First-principles data

r2SCAN on HSE06 geometries run on wurtzite AlN (P63mc), B on Al's site next to B on Al's site, charge +1, spin 1/2, about C1 symmetry, nucleus: Al with 4 N at 1.85 to 1.96 Å, 1.96 Å from the atom with the most spin (remark: the isotropic part lacks core polarization) finished: isotropic hyperfine parameter a for ²⁷Al = -24.9 MHz, ²⁷Al dipolar hyperfine coupling b (A∥ = a_iso + 2b) = 0.88 MHz
DD-PBE0 on HSE06 geometries run on alpha-Al₂O₃, gallium replacing aluminum complexed with carbon replacing oxygen (Ga_Al–C_O), charge -1, spin 1/2, about C1 symmetry, nucleus: Al with 5 O at 1.88 to 2.05 Å and 1 C at 1.89 Å, 1.89 Å from the atom with the most spin (remark: the isotropic part lacks core polarization) finished: isotropic hyperfine parameter a for ²⁷Al = -20.6 MHz, ²⁷Al dipolar hyperfine coupling b (A∥ = a_iso + 2b) = 3.06 MHz